First-principles data

Compound  Theory  ΔHf [eV per atom]  measured
anti-bixbyite Ca3N2  r²SCAN  -0.96  formation enthalpy -439.3 kJ/mol (single crystal, 298 K)